| formula | space group | system | theory | remark | result |
|---|---|---|---|---|---|
| ferruccite (sodium tetrafluoroborate) | - | (001) facet, 13.7 Å film | HSE06@PBE | - | electron affinity 1.03 eV |
| Si$_{2}$C (disilicon carbide) | #44 | - | PBEsol | - | density of states within about 0.2 eV of the Fermi level 0.138 states/eV per atom |
| ordered Mg$_{0.8}$Zn$_{0.2}$O | #166 | F-for-O substitution (FO) (site 3 of 3), 6.67% F | PBEsol | - | lattice constant a 3.004 Å; lattice constant c 37.14 Å; mean distance from the doped site to its 6 nearest neighbours 2.270 Å; change in volume per atom 2.784 % |
| (110) ordered W$_{0.5}$Mo$_{0.5}$N surface | #107 | 6.0 Å film | PBE | - | work function 3.85 eV |
| Mn$_{2}$AlSb | - | (100) slab, about 10 Å thick (on the ordered crystal's own axes), with As for the outermost Sb | PBE | - | density of states within about 0.2 eV of the Fermi level 0.654 states/eV per atom; spin polarisation near the Fermi level -30.69 %; largest spin moment on one atom 3.287 μB |
| (010) ordered Ga$_{0.75}$Al$_{0.25}$N surface | #8 | 4.7 Å film | r²SCAN | doubtful: it includes the strain energy of another functional's geometry | surface energy 2.18 J/m² |
| PbVO$_{3}$ | #99 | N-for-O substitution (N$_{O}$) (1-fold site), 1 in 18 | PBEsol | - | net spin moment of the cell 1 μB; largest spin moment on one atom 0.838 μB |
| TaNiAl$_{2}$ | #119 | - | LDA | - | lattice constant a 3.750 Å; lattice constant c 8.001 Å; density 8.666 g/cm³; mean distance to the nearest neighbour 2.652 Å; shortest distance between two atoms 2.652 Å |
| K2PtCl6-type rubidium hexachlorozirconate | - | - | HSEsol | - | calculated band gap 4.86 eV |
| Ga$_{2}$AlPAs$_{2}$ | #156 | neutral Cu at an interstitial site (Cu$_{i}$), 24-atom cell | PBE0 | doubtful | calculated widest gap near the Fermi level 1.187 eV; net spin moment of the cell 0.497 μB; largest spin moment on one atom 0.030 μB |
| YScN2 | C2/m | (010) surface, 8.3 Å film | LDA | - | electron affinity 2.57 eV |
| Sn$_{3}$S$_{2}$Se$_{4}$ | #8 | nanosheet, 1 layer | PBE+D3(BJ) | - | mean distance to the nearest neighbour 2.653 Å; height between the outermost atoms 3.264 Å; lattice constant a 3.773 Å; lattice constant b 19.58 Å |
| LiMoC$_{2}$ | #166 | - | r²SCAN | - | volume 10.6 Å³ per atom |
| SnSe$_{2}$ (tin diselenide) | - | nanosheet | PBE+D3(BJ) | - | electron affinity 4.95 eV |
| ZnSiN$_{2}$ (zinc silicon nitride) | #156 | (11$\bar{2}$0) facet, 4.6 Å film | LDA | doubtful: it includes the strain energy of another functional's geometry | surface energy 1.82 J/m² |
| Mg$_{2}$GeSiN$_{4}$ | #4 | - | r2SCAN+D3(BJ) | - | calculated widest gap near the Fermi level 4.149 eV; calculated gap between filled and empty levels 4.149 eV |